First-principles data

Task: estimate the rev-vdW-DF2//r2SCAN+rVV10 result for the reaction O-SiHMe(OEt)* + O3 → O-SiH(OEt)(OOOMe)* (oxidant's insertion; following O-H* + SiHMe(OEt)2 → O-SiHMe(OEt)* + EtOH; the grafted Si is bonded to one O of the surface) on α-cristobalite SiO2(101) with 4.9 single silanols per nm² (1.63 nm² cell) (remark: not checked against measurements).
Answer: E_ads before reaction (negative = bound) -0.22 eV, reaction energy ΔE, separated reactants → product -2.62 eV and reaction energy ΔE, separated reactants → product, at the most favorable site found -2.69 eV

Q: What does r2SCAN on HSE06 geometries give for a Lu-for-Hf substitution next to a Zr-for-Hf substitution in m-hafnium oxide (charge +1, spin 1, about C1 symmetry, nucleus: O with 2 Hf at 2.12 to 2.13 Å, 1 Zr at 2.17 Å and 1 O at 2.34 Å, 5.04 Å from the atom with the most spin)?
A: The oxygen-17 quadrupole coupling constant (QCC) is -6.66 MHz and the Voronoi atomic spin population ρ is 0.413 electrons.